Calculated properties

Ca6N2Te3 in R-3c | DD-r2SCANH with spin-orbit coupling | lowest direct band-to-band transition energy minus band gap in DD-r2SCANH: 0.00 eV
AcLaO2Te in Pmmn | DD-r2SCANH with spin-orbit coupling | lowest direct band-to-band transition energy minus band gap in DD-r2SCANH: 0.00 eV